Calculated properties

Al₂MoO₆ (space group P4₂/mnm), Al vacancy, at the defect's most favorable μ limit by r2SCAN with HSE06 band edges => energy of defect formation with the Fermi level at the gap centre 3.60 eV
(101̄)-oriented LaY₅Sb₆ surface (space group C2/m), outermost layer LaY₅Sb₆, subsurface LaY₅Sb₆ by r2SCAN+rVV10 => γ_surf 0.72 J m-2
chalcopyrite ZnGeP₂ (space group I4̄2d), P antisite on the Ge site by r2SCAN with HSE06 band edges => full width at half maximum of the emission band at 300 K for hole capture at charge 0 0.32 eV
AgNi(CO3)2 (space group C2/c), (110) surface, ending in half a plane of O over half a plane of O and C by r2SCAN+U => atom-projected moment m of the Ag atoms closest to the surface 0.28 Bohr magnetons, atom-projected moment m of the Ni atoms closest to the surface 1.71 Bohr magnetons
(110)-oriented TeO₂ surface (space group Ima2), outermost layer O, subsurface Te, from the bulk band edges by r²SCAN => E_vac − E_VBM 6.44 eV
(100)-oriented Bi₃InMo₂O₁₂ surface (space group C2/c), outermost layer O, subsurface O and Mo, from the bulk band edges by HSE06 => E_vac − E_VBM 7.64 eV
stannite Ag₂ZnSnS₄, Zn vacancy by r2SCAN with HSE06 band edges (remark: further charges may be stable) => transition level ε(-/2-) measured from the VBM 0.92 eV, transition level ε(-/2-) measured down from the CBM 0.42 eV
LiNbO3-type ZnTiO3 (space group R3c), Co on Zn's site by r2SCAN with HSE06 band edges (remark: further charges may be stable) => PL FWHM (300 K, electron capture, initial charge +2) 0.52 eV
chalcopyrite GaAlN₂, Ga vacancy, at the defect's most favorable μ limit by r2SCAN with HSE06 band edges => E_form at the VBM (q = +3) 5.31 eV, E_form at the VBM (q = +2) 6.46 eV, E_form at the VBM (q = -2) 11.53 eV, E_form at the VBM (q = -3) 14.69 eV
α-VO(TeO3) (space group P21/c) by r2SCAN+U => magnetic moment per atom 0.17 μB per atom
(110)-oriented TaPtAl surface (space group F4̄3m), outermost layer TaPtAl, subsurface TaPtAl, from the bulk band edges by r²SCAN => electron affinity (EA) 4.10 eV
CuMg2GaS4 (space group I-42m), (101) surface, ending in half a plane of Cu over S by r²SCAN => out-of-plane displacement of outer copper atoms (positive away from the slab centre) -0.97 Å
Cu₂SiSeS₂ (space group Imm2), F dopant on a Se site by r2SCAN with HSE06 band edges => transition level ε(+/-) measured from the VBM 0.59 eV, transition level ε(+/-) measured down from the CBM 0.68 eV
chalcopyrite AgAlS₂ (space group I4̄2d), S vacancy by HSE06 => transition level ε(2+/0) measured from the VBM 1.06 eV, transition level ε(2+/0) measured down from the CBM 2.09 eV, acceptor ionization energy (0/-) 2.65 eV, transition level ε(0/-) measured down from the CBM 0.51 eV
zinc-blende BeTe, Mg dopant on a Be site, at the defect's most favorable μ limit by r2SCAN with HSE06 band edges => energy of defect formation with the Fermi level at the gap centre 0.73 eV
(130)-oriented BaAl₂Si₃O₄N₄ surface (space group Cmc2₁), outermost layer AlON₂, subsurface Si, from the bulk band edges by HSE06 => E_vac − E_VBM 6.62 eV